Simulation summary

According to rev-vdW-DF2 with HSE06 band edges, hydrogen substituting for tellurium (H$_{Te}$) in α-molybdenum ditelluride (Δμ$_{i}$ = 0 for all elements, relative to the elemental phases) (remark: not checked against measurements) has a formation energy with Fermi level in mid gap of 2.27 eV and a most stable charge with Fermi level in mid gap of 0.00 e.

At the r2SCAN+rVV10 with HSE06 band edges level, fluorine substituting for selenium (F$_{Se}$) in gamma-indium monoselenide (Wyckoff 3a site with 3 In neighbours, mean distance 2.65 Å, chemical potentials set to the elemental phases) (remark: not checked against measurements) shows a formation energy with Fermi level in mid gap of -1.38 eV and a most stable charge with Fermi level in mid gap of 1 e.

At the rev-vdW-DF2 with HSE06 band edges level, tungsten substituting for gallium (W$_{Ga}$) in zinc-blende gallium arsenide (Δμ$_{i}$ = 0 for all elements, relative to the elemental phases) (remark: not checked against measurements) shows a formation energy with Fermi level in mid gap of 3.54 eV and a most stable charge with Fermi level in mid gap of 1 e.

At the DFT-HSE06 level, beryllium substituting for indium (Be$_{In}$) in zinc-blende indium phosphide (Δμ$_{i}$ = 0 for all elements, relative to the elemental phases) (remark: not checked against measurements) shows a formation energy with Fermi level in mid gap of 0.56 eV, a most stable charge with Fermi level in mid gap of -1 e and a formation energy with Fermi level at valence band top (charge -1) of 1.27 eV.

According to DFT-HSE06, a chlorine interstitial defect (Cl$_{i}$) in boron nitride (BN) (F-43m) (Δμ$_{i}$ = 0 for all elements, relative to the elemental phases) (remark: a lower state may be missing; not checked against measurements) has a formation energy with Fermi level in mid gap of 18.23 eV, a most stable charge with Fermi level in mid gap of 1 e, a formation energy with Fermi level at valence band top (charge +1) of 15.34 eV and a formation energy with Fermi level at valence band top (charge 0) of 18.76 eV.

At the DFT-HSE06 level, lead substituting for strontium (Pb$_{Sr}$) in cubic strontium titanate (Δμ$_{i}$ = 0 for all elements, relative to the elemental phases) (remark: not checked against measurements) shows a formation energy with Fermi level in mid gap of 4.71 eV, a most stable charge with Fermi level in mid gap of 0.00 e and a formation energy with Fermi level at valence band top (charge 0) of 4.71 eV.

At the DFT-HSE06 level, indium substituting for silicon (In$_{Si}$) in β-silicon nitride (P6$_{3}$/m) (Δμ$_{i}$ = 0 for all elements, relative to the elemental phases) (remark: a lower state may be missing; not checked against measurements) shows a formation energy with Fermi level in mid gap of 4.02 eV, a most stable charge with Fermi level in mid gap of -1 e, a formation energy with Fermi level at valence band top (charge 0) of 6.27 eV, a formation energy with Fermi level at valence band top (charge -1) of 6.91 eV and a formation energy with Fermi level at valence band top (charge -3) of 17.84 eV.

According to r2SCAN with HSE06 band edges, an aluminum interstitial defect (Al$_{i}$) in monoclinic hafnium oxide (Δμ$_{i}$ = 0 for all elements, relative to the elemental phases) (remark: a lower state may be missing; an unsure finite-size correction; not checked against measurements) has a formation energy with Fermi level in mid gap of -0.38 eV and a most stable charge with Fermi level in mid gap of 3 e.

According to rev-vdW-DF2 with HSE06 band edges, P on C's site in 3C-SiC (F-43m) (with the pure elements as reservoirs) (remark: not converged with the cell's size; not checked against measurements) has a formation energy with Fermi level in mid gap of 1.37 eV and a most stable charge with Fermi level in mid gap of 1 e.

According to DFT-HSE06, an iron interstitial defect (Fe$_{i}$) in tungstenite (tungsten disulfide) (P6$_{3}$/mmc) (Δμ$_{i}$ = 0 for all elements, relative to the elemental phases) (remark: a lower state may be missing; a hybrid suits this metal reservoir poorly; not checked against measurements) has a formation energy with Fermi level in mid gap of 1.79 eV, a most stable charge with Fermi level in mid gap of 1 e, a formation energy with Fermi level at valence band top (charge +2) of 0.77 eV, a formation energy with Fermi level at valence band top (charge +1) of 1.00 eV and a formation energy with Fermi level at valence band top (charge 0) of 2.35 eV.

At the DFT-HSE06 level, yttrium substituting for gallium (Y$_{Ga}$) in cubic gallium antimonide (Δμ$_{i}$ = 0 for all elements, relative to the elemental phases) (remark: an unsure finite-size correction; a hybrid suits this metal reservoir poorly; not checked against measurements) shows a formation energy with Fermi level in mid gap of 0.08 eV, a most stable charge with Fermi level in mid gap of 0.00 e and a formation energy with Fermi level at valence band top (charge 0) of 0.08 eV.

According to DFT-HSE06, potassium substituting for zirconium (K$_{Zr}$) in zirconia (ZrO$_{2}$) (P4$_{2}$/nmc) (Δμ$_{i}$ = 0 for all elements, relative to the elemental phases) (remark: a hybrid suits this metal reservoir poorly; not checked against measurements) has a formation energy with Fermi level in mid gap of 8.27 eV, a most stable charge with Fermi level in mid gap of -3 e, a formation energy with Fermi level at valence band top (charge -1) of 13.17 eV and a formation energy with Fermi level at valence band top (charge -3) of 16.88 eV.

At the rev-vdW-DF2 with HSE06 band edges level, ruthenium substituting for niobium (Ru$_{Nb}$) in B-niobium pentoxide (Δμ$_{i}$ = 0 for all elements, relative to the elemental phases) (remark: not checked against measurements) shows a formation energy with Fermi level in mid gap of 7.00 eV and a most stable charge with Fermi level in mid gap of 0.00 e.

According to DFT-HSE06, a lithium interstitial defect (Li$_{i}$) in sinoite (disilicon dinitride oxide) (Δμ$_{i}$ = 0 for all elements, relative to the elemental phases) (remark: a lower state may be missing; not checked against measurements) has a formation energy with Fermi level in mid gap of -0.61 eV, a most stable charge with Fermi level in mid gap of 1 e and a formation energy with Fermi level at valence band top (charge +1) of -3.91 eV.

According to r2SCAN+rVV10 with HSE06 band edges, a nitrogen interstitial defect (N$_{i}$) in alpha-tin monoxide (P4/nmm) (Δμ$_{i}$ = 0 for all elements, relative to the elemental phases) (remark: an unsure finite-size correction; a lower state may be missing; not checked against measurements) has a formation energy with Fermi level in mid gap of 1.79 eV and a most stable charge with Fermi level in mid gap of -1 e.

At the r2SCAN+rVV10 with HSE06 band edges level, Si on Se's site in 2H-WSe2 (P63/mmc) (with the pure elements as reservoirs) (remark: not checked against measurements) shows a formation energy with Fermi level in mid gap of 2.87 eV and a most stable charge with Fermi level in mid gap of -1 e.

According to DFT-HSE06, tin substituting for tellurium (Sn$_{Te}$) in α-arsenic telluride (C2/m) (Wyckoff position 4i, 3-fold coordinated by As at 2.80 Å on average, Δμ$_{i}$ = 0 for all elements (elemental references)) (remark: not checked against measurements) has a formation energy with Fermi level in mid gap of 1.05 eV, a most stable charge with Fermi level in mid gap of 0.00 e, a formation energy with Fermi level at valence band top (charge 0) of 1.05 eV, a formation energy with Fermi level at valence band top (charge -1) of 1.50 eV and a formation energy with Fermi level at valence band top (charge -2) of 2.01 eV.

According to DFT-HSE06, gadolinium substituting for molybdenum (Gd$_{Mo}$) in 2H-molybdenum disulfide (P6$_{3}$/mmc) (Δμ$_{i}$ = 0 for all elements, relative to the elemental phases) (remark: not converged with the cell's size; a hybrid suits this metal reservoir poorly; the guest's 4f shell is frozen; not checked against measurements) has a formation energy with Fermi level in mid gap of 0.78 eV, a most stable charge with Fermi level in mid gap of -1 e and a formation energy with Fermi level at valence band top (charge -1) of 1.50 eV.

At the r2SCAN with HSE06 band edges level, cadmium substituting for tantalum (Cd$_{Ta}$) in B-tantalum pentoxide (Δμ$_{i}$ = 0 for all elements, relative to the elemental phases) (remark: not checked against measurements) shows a formation energy with Fermi level in mid gap of 8.78 eV and a most stable charge with Fermi level in mid gap of -3 e.

At the r2SCAN with HSE06 band edges level, Sb on P's site in zinc-blende GaP (F-43m) (with the pure elements as reservoirs) (remark: not checked against measurements) shows a formation energy with Fermi level in mid gap of 1.17 eV and a most stable charge with Fermi level in mid gap of 0.00 e.

At the r2SCAN with HSE06 band edges level, hafnium substituting for aluminum (Hf$_{Al}$) in ordered Ga$_{0.125}$Al$_{0.875}$N (Cm) (chemically ordered alloy, 4b position with a first shell of 4 N at a mean radius of 1.89 Å, each μ fixed at its elemental-phase value) (remark: not checked against measurements) shows a formation energy with Fermi level in mid gap of 0.46 eV and a most stable charge with Fermi level in mid gap of 1 e.

At the r2SCAN with HSE06 band edges level, chlorine substituting for nitrogen (Cl$_{N}$) in silicon carbodiimide nitride (Si$_{2}$CN$_{4}$) (Aea2) (8b site, 1 C neighbours, mean distance 1.21 Å, μ$_{i}$ = μ$_{i}$(elemental phase)) (remark: not converged with the cell's size; not checked against measurements) shows a formation energy with Fermi level in mid gap of 1.17 eV and a most stable charge with Fermi level in mid gap of 0.00 e.

At the rev-vdW-DF2 with HSE06 band edges level, an iron interstitial defect (Fe$_{i}$) in ordered Ge$_{0.25}$Si$_{0.75}$ (P-4m2) (atomically ordered alloy, each species in equilibrium with its pure elemental phase) (remark: a lower state may be missing; not checked against measurements) shows a formation energy with Fermi level in mid gap of 1.62 eV and a most stable charge with Fermi level in mid gap of 0.00 e.

At the r2SCAN with HSE06 band edges level, a lithium interstitial defect (Li$_{i}$) in ceria (CeO$_{2}$) (Δμ$_{i}$ = 0 for all elements, relative to the elemental phases) (remark: a lower state may be missing; not checked against measurements) shows a formation energy with Fermi level in mid gap of -1.33 eV and a most stable charge with Fermi level in mid gap of 1 e.